With rev-vdW-DF2, we obtain for a SiH$_{2}$CH$_{3}$ adsorbate on Si-terminated CoSi$_{2}$(111) bearing 9.9 Cl atoms nm⁻² (1.12 nm² cell) (remark: the surface itself rearranges; the layer rearranges into a higher form than its reference, and a lower one may exist; an adsorbed state may be short-lived; the layer has a lower arrangement that the search missed; may include a further rebuilding of the surface) a nearest-neighbour distance from adsorbate Si to surface Si of 2.45 Å, a C–H bond length in the adsorbate of 1.10 Å, a C–Si bond length in the adsorbate of 1.88 Å and a maximum Si–H bond distance in the adsorbate of 1.49 Å. With rev-vdW-DF2, we obtain for SiH$_{3}$SiH$_{2}$SiH$_{2}$ on Si-terminated tetragonal MoSi$_{2}$(112) with 8.1 preadsorbed Cl atoms per nm² (1.24 nm² cell) (remark: the surface itself rearranges; the layer rearranges into a higher form than its reference, and a lower one may exist; the layer has a lower arrangement that the search missed; may include a further rebuilding of the surface) a nearest-neighbour distance from adsorbate Si to surface Si of 2.40 Å, a Si–H bond length in the adsorbate of 1.49 Å and a r(Si–Si) within the adsorbate of 2.35 Å.